Computed values

crystal & case & theory & remark & result \\
\hline
α-cristobalite SiO2(101) with a single-silanol density of 4.9 nm⁻² & reaction O-H* + Al(OiPr)3 → O-Al(OiPr)2* + iPrOH (first ligand exchange), slab area 1.63 nm² per cell & r²SCAN+rVV10 & charges from the smooth valence density & Bader charge of the reacting Al atom at the transition state 2.48 e \\
β-Si3N4(0001) with 6.0 NH2 and 6.0 NH per nm² & reaction N-AlEt2* + NH3 + NH3 → N-AlEt(NH2)* + C2H6 + NH3 (co-reactant's ligand exchange; following N-H* + AlEt3 → N-AlEt2* + C2H6; the grafted Al is bonded to one N and two NH2 of the surface), 1.50 nm² cell & r²SCAN+rVV10 & charges from the smooth valence density & Bader charge of the reacting Al atom at the transition state 2.36 e; Bader charge of the reacting C atom at the transition state -0.51 e \\